formula; space group; case; functional; remark; formation energy [eV]
cubic Fe4RhPt; F-43m; neutral O interstitial defect, 24-atom cell, from the pure elements; DFT (LDA); doubtful: it includes the strain energy of another functional's geometry; -0.6
monoclinic ordered Rb0.2Na0.8I; C2/m; neutral Na interstitial, 30-atom cell, from the pure elements; DFT-r2SCAN; -; 2.1
VMo2NbS8; Cm; neutral S vacancy (site 8 of 8), 24-atom cell, from the pure elements; HSE06+D3(BJ); doubtful: it includes the strain energy of another functional's geometry; 2.6
orthorhombic RuAgO3; Pmmm; neutral H interstitial defect, 30-atom cell, from the pure elements; DFT (LDA); doubtful: it includes the strain energy of another functional's geometry; -0.5
tetragonal BaGa3Si; I4mm; neutral Si vacancy, 45-atom cell, from the pure elements; DFT-r2SCAN; -; 1.2
cubic FeSeS; P2_13; neutral Se vacancy, 24-atom cell, from the pure elements; DFT-PBEsol; doubtful; 3.5
monoclinic Pb4SnS4Se; C2/m; neutral Pb vacancy (next to 6 S), 30-atom cell, from the pure elements; TPSS; doubtful: it includes the strain energy of another functional's geometry; 1.8
monoclinic Ca3Pt6PdB2; C2/m; neutral Ca vacancy (20-fold site), 36-atom cell, from the pure elements; DFT-HSE06; doubtful: it includes the strain energy of another functional's geometry; 3.0
monoclinic ordered Cd0.75Zn0.25S0.5Te0.5; Pm; neutral Cd vacancy (site 1 of 3), 32-atom cell, from the pure elements; r2SCAN+D3(BJ)-ATM; -; 3.5
Ga3Al3As4Sb2; Pmm2; neutral Ga interstitial, 24-atom cell, from the pure elements; DFT-r2SCAN; -; 2.6
Cu2Cr3SbS8; R-3m; neutral S interstitial, 28-atom cell, from the pure elements; DFT-HSE06; doubtful: it includes the strain energy of another functional's geometry; 2.7
tetragonal TlCuSe; P4/nmm; neutral Cu vacancy, 24-atom cell, from the pure elements; DFT-HSE06; doubtful: it includes the strain energy of another functional's geometry; 0.7
triclinic CaMg11Pd; P-1; neutral He interstitial defect, 26-atom cell, from the pure elements; DFT-r2SCAN; -; 1.4
cubic HfPd3; Pm-3m; neutral Pd-on-Hf antisite, 32-atom cell, Hf-rich; rev-vdW-DF2; doubtful: it includes the strain energy of another functional's geometry; 3.9
Pb2Sn2SSe3; R-3m; neutral S-on-Se antisite (next to 3 Pb and 3 Sn), 32-atom cell, from the pure elements; DFT-PBEsol; -; 0.0
monoclinic B3PAsSb; Cm; neutral Sb vacancy, 36-atom cell, from the pure elements; DFT-r2SCAN; -; 4.2
monoclinic In4Ga2PAs5; C2; neutral Ga vacancy, 36-atom cell, from the pure elements; DFT-PBEsol; doubtful; 3.2
triclinic ordered Zr1.5Ti0.5MoN3; P-1; neutral N vacancy (next to 2 Mo, 1 Ti and 3 Zr), 36-atom cell, from the pure elements; DFT-r2SCAN; -; 3.2
trigonal AuCu5Sn4Bi2; P3m1; neutral Bi vacancy (next to 6 Cu), 36-atom cell, from the pure elements; DFT-r2SCAN; -; 1.4
trigonal Ti3TaNb2Ru6; P-3m1; neutral Ti-on-Nb antisite, 36-atom cell, from the pure elements; DFT-r2SCAN; -; -1.4
tetragonal V3W; P4/mmm; neutral vanadium-on-W antisite, 32-atom cell, W-rich; DFT-PBEsol; -; 0.2
Co4PtNi3; Pmma; neutral Co vacancy (site 2 of 2), 32-atom cell, from the pure elements; MACE-MPA-0 (machine-learned potential); -; 1.4
trigonal In6P4AsSb; P3m1; neutral Sb-on-In antisite (site 5 of 6), 36-atom cell, from the pure elements; rSCAN; doubtful: it includes the strain energy of another functional's geometry; 2.1
Y2Sc4InN7; C2/m; neutral Y-on-Sc antisite (site 2 of 2), 42-atom cell, from the pure elements; AM05; doubtful: it includes the strain energy of another functional's geometry; 0.4
In2Ga3PSb4; Cm; neutral Sb vacancy (next to 3 Ga and 1 In), 30-atom cell, from the pure elements; DFT-r2SCAN; doubtful; 2.5
trigonal ordered In0.75Ga0.25As; P3m1; neutral In vacancy (site 2 of 3), 32-atom cell, from the pure elements; DFT-PBEsol; doubtful; 3.0
MnPd9Ga2; P4/mmm; neutral Pd vacancy (site 3 of 4), 48-atom cell, from the pure elements; DFT-r2SCAN; not the ground state; 1.0
trigonal LiBa3Ta2O9; P-3m1; neutral Ba vacancy (site 1 of 2), 30-atom cell, from the pure elements; DFT (LDA); doubtful: it includes the strain energy of another functional's geometry; 10.5
orthorhombic ordered PbSe0.375Te0.625; Pmm2; neutral Pb vacancy (site 1 of 6), 32-atom cell, from the pure elements; DFT-HSE06; doubtful: it includes the strain energy of another functional's geometry; 2.3
cubic Ca6Sn2O; Fm-3m; neutral Sn vacancy, 36-atom cell, from the pure elements; DFT-r2SCAN; doubtful; 4.0
Sn2GeS2Se4; P3m1; neutral H interstitial, 36-atom cell, from the pure elements; optB86b-vdW; doubtful: it includes the strain energy of another functional's geometry; -0.1
orthorhombic Co5PdNi6; Cmmm; neutral Co vacancy (site 1 of 3), 36-atom cell, from the pure elements; PET-OMat-S (machine-learned potential); -; 1.6